Computed values

With r²SCAN, we obtain for a Ga atom (bonded to 4 O; 3.98 Å from the defect) at an O vacancy holding one H (charge +1; as H on metal; the missing O was bonded to 2 Ga and 2 Zn; nearest metals Ga at 2.2 Å, Zn at 2.4 Å, Ga at 2.4 Å, Zn at 2.6 Å and Ga at 3.5 Å) in amorphous Ga-Zn oxide (Ga:Zn = 2:1) (remark: not checked against measurements; a learned potential made the glass; without the cell's charged background, about 0.2 eV higher per unit of positive charge; with the core hole its sign may differ) an initial-state ΔBE(Ga 1s) vs. the Ga mean in the defect-free film of -0.01 eV and an initial-state gallium 1s core-electron binding energy minus that of the same atom without the defect of -0.44 eV.
With r²SCAN, we obtain for a Ga atom (neighbours O at 1.86, 1.90, 1.90, 1.91 and 2.05 Å; nearest metal Ga at 2.67 Å; 2.1 Å from the defect) at an O vacancy (charge +2; the missing O was bonded to 3 Ga; nearest metals Ga at 2.1 Å, Ga at 2.5 Å, Ga at 2.8 Å, Ga at 3.1 Å and Ga at 3.2 Å) in a-InGaO (In:Ga = 1:5) (remark: not checked against measurements; a learned potential made the glass; without the cell's charged background, about 0.2 eV higher per unit of positive charge; with the core hole its sign may differ) an initial-state ΔBE(Ga 1s) vs. the Ga mean in the defect-free film of 0.00 eV and an initial-state gallium 1s core-electron binding energy minus that of the same atom without the defect of 0.40 eV.